Task: estimate the DFT-PBE result for 3C-SiC (F-43m) (+2% uniaxial strain along [001], other dimensions held).
Answer: E_strain 4.927 meV per atom and σ (uniaxial, tension positive) 7.577 GPa

Task: estimate the Tersoff (force field) result for GeSi3 (Fmm2) (+2% uniaxial strain along [100], other dimensions held).
Answer: E_strain 5.129 meV per atom and σ (uniaxial, tension positive) 3.692 GPa